* SiGe (P63mc), (10-10) surface, 10.2 Å film, hydrogen-capped: DFT-r2SCAN excess energy per unit surface area vs. the bulk and free H2 molecules 0.213 J/m^2
* diamond-cubic Ge (Fd-3m), (001) surface, 8.6 Å film, hydrogen-capped: RPBE (remark: doubtful: it includes the strain energy of another functional's geometry) excess energy per unit surface area vs. the bulk and free H2 molecules 0.691 J/m^2
* 3C-SiC (F-43m), (110) surface plane, 9.2-Å-thick slab passivated with hydrogen: DFT-PBE (remark: doubtful: it includes the strain energy of another functional's geometry) excess energy per unit surface area vs. the bulk and free H2 molecules -0.074 J/m^2
* SnGe (F-43m), (110) surface plane, 11.0-Å-thick slab passivated with hydrogen: PET-MAD-S 1.6 (machine-learned potential) excess energy per unit surface area vs. the bulk and free H2 molecules 0.535 J/m^2
* SnGe3 (P-3m1), (10-10) surface plane, 10.8-Å-thick slab passivated with hydrogen: DFT-PBEsol excess energy per unit surface area vs. the bulk and free H2 molecules 0.295 J/m^2
* diamond cubic Si, (001) surface plane, 12.3-Å-thick slab passivated with hydrogen: DFT-PBE excess energy per unit surface area vs. the bulk and free H2 molecules 0.468 J/m^2
* SnSi2Ge3 (P3m1), (11-20) surface plane, 8.1-Å-thick slab passivated with hydrogen: DFT-PBEsol excess energy per unit surface area vs. the bulk and free H2 molecules 0.210 J/m^2